formula	space group	system	method	remark	result
vanadium ditelluride	Pnnm, #58	at the lattice parameters of MnTe2	r2SCAN meta-GGA	-	D(E) averaged from about 0.2 eV below to about 0.2 eV above E_F 0.566 states/eV per atom; largest local magnetic moment (spin contribution) 1.359 μ_B
copper carbodiimide	P63/mmc, #194	-	MS2	-	D(E) averaged from about 0.2 eV below to about 0.2 eV above E_F 0.694 states/eV per atom
CaPt2ZnSi	P4/nmm, #129	-	r2SCAN-L	-	D(E) averaged from about 0.2 eV below to about 0.2 eV above E_F 0.429 states/eV per atom
Sn2TaZrO6	R3m, #160	-	WC	-	D(E) averaged from about 0.2 eV below to about 0.2 eV above E_F 0.496 states/eV per atom
LaY2B6	R-3m	+3% biaxial strain in the (0001) plane	HSEsol	-	D(E) averaged from about 0.2 eV below to about 0.2 eV above E_F 0.327 states/eV per atom
Co3Pd	Pmmn, #59	-	TASK	-	D(E) averaged from about 0.2 eV below to about 0.2 eV above E_F 0.523 states/eV per atom; spin polarisation near the Fermi level -63.40 %; largest local magnetic moment (spin contribution) 1.987 μ_B
MgZnGe	P63/mmc, #194	-	DFT (PBEsol)	-	D(E) averaged from about 0.2 eV below to about 0.2 eV above E_F 0.247 states/eV per atom
TiSTe	P3m1	+3.6% biaxial strain in the (0001) plane, other dimensions held	DFT-LDA	-	D(E) averaged from about 0.2 eV below to about 0.2 eV above E_F 0.515 states/eV per atom
VFe3	Pm-3n, #223	-	LAK	doubtful	D(E) averaged from about 0.2 eV below to about 0.2 eV above E_F 0.728 states/eV per atom; spin polarisation near the Fermi level -15.65 %; largest local magnetic moment (spin contribution) 2.858 μ_B
Pd4CuIn5	P3m1, #156	biaxially strained by -2% in the (0001) plane	mBEEF	-	D(E) averaged from about 0.2 eV below to about 0.2 eV above E_F 0.407 states/eV per atom
1T-tantalum disulfide	-	uniaxial strain ε = -2.25% along [11-20]	LDA+SOC	-	D(E) averaged from about 0.2 eV below to about 0.2 eV above E_F 0.506 states/eV per atom; mean Fermi speed 5.224 10⁵ m/s
CaZn	Cmcm, #63	[100], [010] shear strain component = +3.6%	MS2	-	D(E) averaged from about 0.2 eV below to about 0.2 eV above E_F 0.754 states/eV per atom
Sn3Zn2SeTe4	R3m	-	vdW-DF2	-	D(E) averaged from about 0.2 eV below to about 0.2 eV above E_F 0.148 states/eV per atom
Sc2HfPd	P4/mmm, #123	-	DFT (PBEsol)	-	D(E) averaged from about 0.2 eV below to about 0.2 eV above E_F 1.141 states/eV per atom; mean Fermi speed 2.912 10⁵ m/s; G_H 46.12 GPa; polycrystalline Young's modulus (Hill) 119.5 GPa; elastic constant C11 166.8 GPa; elastic constant C12 62.07 GPa
RuMoN2	R-3m, #166	-	DFT-LDA	-	D(E) averaged from about 0.2 eV below to about 0.2 eV above E_F 0.706 states/eV per atom; mean Fermi speed 4.657 10⁵ m/s
Ni2SnSb	P-6m2, #187	biaxially strained by +0.75% in the (11-20) plane	MS1	-	D(E) averaged from about 0.2 eV below to about 0.2 eV above E_F 0.473 states/eV per atom; mean Fermi speed 6.837 10⁵ m/s; E(ε) − E(0) 1.133 meV per atom; mean in-plane stress σ_∥ (positive = tensile) 1.413 GPa
RuPtRhAl	F-43m, #216	at the lattice parameters of RuPtNiAl	HSEsol	doubtful: the average over energy may be far from the value at the Fermi level itself, and can even change the other way	D(E) averaged from about 0.2 eV below to about 0.2 eV above E_F 1.040 states/eV per atom
PtTe2	P21/c	-	rev-vdW-DF2	-	D(E) averaged from about 0.2 eV below to about 0.2 eV above E_F 0.435 states/eV per atom; G_H 23.66 GPa; polycrystalline Young's modulus (Hill) 64.09 GPa; Poisson's ratio (Voigt–Reuss–Hill average) 0.354
In3As2Sb	P-3m1, #164	uniaxial strain ε = +2.4% along [0001]	AM05	-	D(E) averaged from about 0.2 eV below to about 0.2 eV above E_F 0.479 states/eV per atom
RuSi2	Fm-3m, #225	-	PBEsol+SOC	-	D(E) averaged from about 0.2 eV below to about 0.2 eV above E_F 0.732 states/eV per atom; mean Fermi speed 5.679 10⁵ m/s
Fe5Co2Pt	R3m	+4.5% biaxial strain in the (0001) plane	MVS	-	D(E) averaged from about 0.2 eV below to about 0.2 eV above E_F 0.688 states/eV per atom; spin polarisation near the Fermi level -61.57 %; largest local magnetic moment (spin contribution) 3.069 μ_B
AuAg4Zn4	I4/mmm, #139	-	r2SCAN meta-GGA	-	D(E) averaged from about 0.2 eV below to about 0.2 eV above E_F 0.271 states/eV per atom; G_H 20.01 GPa; polycrystalline Young's modulus (Hill) 56.54 GPa; elastic constant C11 136.7 GPa; elastic constant C12 90.56 GPa; elastic constant C13 107.2 GPa
Pt3Mn4	R3, #146	-	r2SCAN meta-GGA	not the ground state	D(E) averaged from about 0.2 eV below to about 0.2 eV above E_F 0.585 states/eV per atom; spin polarisation near the Fermi level -41.75 %; largest local magnetic moment (spin contribution) 4.082 μ_B
Cr2Rh2C	R-3m, #166	-	DFT (PBEsol)	-	D(E) averaged from about 0.2 eV below to about 0.2 eV above E_F 0.875 states/eV per atom
Cu3AsTe4	Pm, #6	-	r2SCAN meta-GGA	-	D(E) averaged from about 0.2 eV below to about 0.2 eV above E_F 0.508 states/eV per atom
CrB3	R-3m	on the lattice of VB3	HSE06 hybrid DFT	-	D(E) averaged from about 0.2 eV below to about 0.2 eV above E_F 0.237 states/eV per atom
NbZn2Ge	P4/mmm	-	DFT (PBEsol)	-	D(E) averaged from about 0.2 eV below to about 0.2 eV above E_F 0.563 states/eV per atom; mean Fermi speed 5.380 10⁵ m/s; G_H 50.40 GPa; polycrystalline Young's modulus (Hill) 134.5 GPa; elastic constant C11 197.5 GPa; elastic constant C12 109.5 GPa
B2 lanthanum antimonide	-	-	r2SCAN+rVV10	-	D(E) averaged from about 0.2 eV below to about 0.2 eV above E_F 0.523 states/eV per atom; mean Fermi speed 3.578 10⁵ m/s
Hg4SnSe5	R-3m, #166	-	r2SCAN meta-GGA	doubtful	D(E) averaged from about 0.2 eV below to about 0.2 eV above E_F 0.261 states/eV per atom
Nb6NiAu	Pm-3, #200	-	SG4	-	D(E) averaged from about 0.2 eV below to about 0.2 eV above E_F 1.307 states/eV per atom; G_H 82.97 GPa; polycrystalline Young's modulus (Hill) 218.6 GPa; elastic constant C11 375.8 GPa; elastic constant C12 110.7 GPa; elastic constant C44 60.07 GPa
MAX-phase niobium gallium carbide	-	uniaxial strain ε = +0.8% along [11-20]	MGGAC	-	D(E) averaged from about 0.2 eV below to about 0.2 eV above E_F 0.417 states/eV per atom
AgNi2VS4	P-42m, #111	biaxially strained by +1% in the (001) plane	DFT-LDA	doubtful: the smearing may have much effect on the result	D(E) averaged from about 0.2 eV below to about 0.2 eV above E_F 1.169 states/eV per atom; largest local magnetic moment (spin contribution) 0.000 μ_B